Computed values

With HSE06-D3(BJ)//r²SCAN+rVV10, we obtain for the etch step Br2(g) → Br (on its neighbour Si) + Br (on the site's own Si), with the surface's Si-Si parted (the first reaction of Br2 near the Si-Si back bond of (*Si)2(*SiH)SiH) on Si(100)-(2×1):H with one H on each dimer atom (simulation cell with a 1.18 nm² cross-section parallel to the surface) (remark: r2SCAN+rVV10 missed its lab check on barriers; another bond may react more easily) a barrier height measured from the adsorbed state of 0.55 eV, a ΔE<sub>TS</sub> (relative to the separated reactants) of 0.12 eV, a reverse barrier of 2.87 eV and an overall activation energy, taken as the largest climb from any state to a later one of 0.55 eV.
With rev-vdW-DF2//r²SCAN+rVV10, we obtain for the reaction WF5* + H2 → WHF4* + HF on methylated amorphous SiO2 (a model of SiOCH), with 2.8 Si-CH3 and 1.4 OH per nm², carrying the product of O-H* + WF6 → O-WF5* + HF (1.45 nm² cell) (remark: not checked against measurements; one patch of a glass that a learned potential made; the slab may have a lower form) a barrier height measured from the adsorbed state of 1.78 eV, a saddle-point energy relative to the isolated reactants of 1.68 eV, an E(adsorbed products) − E(separated reactants) of 1.37 eV, a ΔE<sub>r</sub> for non-interacting reactants going to non-interacting products of 1.61 eV and a desorption energy of the gaseous by-product of 0.24 eV.